When TaW2 intermetallic in Fmmm (biaxially strained by +2.4% in the (001) plane, cell otherwise fixed) is calculated with DFT-PBE, the min. optical phonon freq. at Γ (imag. as negative) is 113.8 cm^-1.
When WAg in Cmmm is calculated with DFT-PBE, the min. optical phonon freq. at Γ (imag. as negative) is -55.70 cm^-1.
When tantalum zirconium nitride (TaZrN2) in P-6 is calculated with MACE-MPA-0 (machine-learned potential), the min. optical phonon freq. at Γ (imag. as negative) is 89.48 cm^-1.
We ran GFN1-xTB (tight binding) on ordered InP0.5As0.5 in P3m1 and found that its min. optical phonon freq. at Γ (imag. as negative) is 17.12 cm^-1.